DFT results

O7Sc3W (C222_1, orthorhombic) by HSE06 hybrid DFT -> calculated band gap 1.50 eV
Cd2K2PuTe4 (C2/m, monoclinic) by r²SCAN+rVV10 -> states at Fermi level with spin-orbit coupling 0.23 per eV per atom
Ga3Hf3Ir2 (P-62m, hexagonal) by r2SCAN meta-GGA -> states at Fermi level with spin-orbit coupling 0.33 per eV per atom
TiV2W (P4/mmm, tetragonal) by r2SCAN meta-GGA -> formation energy 0.00 eV/atom
MoO7Sc3 (C222_1, orthorhombic) by r²SCAN+U -> hole mass (along b) 1.4 m_e, hole mass (along a) 1.9 m_e, hole mass (along c) 3.4 m_e
C3H4F3NO (P2_1/c, monoclinic) by r²SCAN+rVV10 shifted to the HSE06 gap -> refractive index at long wavelengths 1.49, electronic permittivity 2.22, refractive index at 589 nm 1.50, birefringence at long wavelengths 0.174, birefringence at 589 nm 0.185, Abbe number 63
Ag2CsF7 (C2/c, monoclinic) by r2SCAN meta-GGA -> electron mass (at 12° from a) 3.0 m_e, electron mass (at 12° from the normal to the ab plane) 20 m_e
CaCoCl4 (Cmcm) by r²SCAN+U+rVV10 -> electron density of states mass 15 m_e, effective density of conduction states at 300 K 1.5e+21 per cm³, distance to the next conduction band of its spin 0.00 eV, hole mass 5.1 m_e, hole density of states mass 7.6 m_e, effective density of valence states at 300 K 5.3e+20 per cm³
CaGa2Zn (Cmcm, orthorhombic) by r2SCAN meta-GGA -> interband ε2 (3 eV) 19, interband ε2 (5 eV) 4.6
CaRhIrSn2 (P4/nmm), 193Ir Mössbauer spectrum by r2SCAN meta-GGA -> isomer shift against Ir metal (Ir) 0.43 mm/s
Pt6TaY (P4/mmm, tetragonal) by r2SCAN meta-GGA (remark: metallic, and in good metals electrons carry most of the heat) -> bulk over shear modulus 2.20, longitudinal sound speed 4.45 km/s, transverse sound speed 2.37 km/s, mean sound speed 2.65 km/s, Debye temperature 310 K, minimum lattice thermal conductivity 0.79 W/(m K)
KPdF6 (R-3m) by r2SCAN meta-GGA -> width of hyperbolic range 0.05 eV, mean interband ε2 from 800 to 2500 nm 1.1
Li2SbSe3 (C2/m) by r2SCAN meta-GGA -> states at the Fermi level per eV per atom of its element (Sb 5s) 0.34, states at the Fermi level per eV per atom of its element (Sb 5p) 0.031, states at the Fermi level per eV per atom of its element (Se 4p) 0.42
C12H14O2S (P-1) by r²SCAN+rVV10 shifted to the HSE06 gap -> refractive index at long wavelengths 1.78, electronic permittivity 3.18, refractive index at 589 nm 1.83, birefringence at long wavelengths 0.295, birefringence at 589 nm 0.346, Abbe number 23
CsNaMgTe2 (C2/m) by r²SCAN with spin–orbit coupling -> valence spin splitting 0.00 meV, valence spin splitting coefficient α 0.00 eV Å, conduction spin splitting 0.00 meV, conduction spin splitting coefficient α 0.00 eV Å
CoGe2 (C2/m, monoclinic) by r2SCAN meta-GGA -> states at the Fermi level per eV per atom of its element (Co 3d) 0.88, states at the Fermi level per eV per atom of its element (Ge 4s) 0.052, states at the Fermi level per eV per atom of its element (Ge 4p) 0.23